Simulation summary

* unsupported (100) nanosheet comprising 8 cationic layers of orthorhombic Pca21-Hf0.5Zr0.5O2, polar axis [001], Hf planes alternating with Zr planes, O → 2 F substitution at a coverage of 2 per 26 Å² on each surface: r2SCAN+rVV10 (remark: not checked against measurements; the k-mesh can miss a band edge) electron affinity (from the bulk band edge, polarization's positive face) 4.83 eV, electron affinity (from the bulk band edge, polarization's negative face) 5.02 eV
* a free-standing (011) film of 8 cation layers cut from polar orthorhombic (Pca21) HfO2, polar axis c, with 1 × (NH2⁻ added on the positive face and H⁺ added on the negative face) per 37 Å² cell: one-shot HSE06 on r2SCAN+rVV10 orbitals and geometries (remark: not checked against measurements; sensitive to the arrangement of H; the k-mesh can miss a band edge) electron affinity (from the bulk band edge, polarization's positive face) 1.64 eV, electron affinity (from the bulk band edge, polarization's negative face) 0.68 eV
* slab model of the tetragonal ZrO2 (100) surface (P42/nmc, free-standing, 16 cation layers), pristine surface, indexed using lattice parameters 3.6, 3.6 and 5.2 Å: one-shot HSE06 on r2SCAN+rVV10 orbitals and geometries (remark: not checked against measurements; the k-mesh can miss a band edge) electron affinity (from the bulk band edge, mean of both faces) 1.10 eV